DFT results

one N atom replacing one O atom in a-InGaZnO4 at a reduced density of 5.53 g/cm³, at an O site originally bonded to Ga at 1.83 Å, Zn at 1.98 Å, In at 2.16 Å, Zn at 2.49 Å / HISS (remark: a learned potential made the glass; not checked against measurements, and a related check on crystals missed; one site in one model) / transition level below conduction band (+1/-1): 1.44 eV / transition level above valence band (+1/-1): 2.00 eV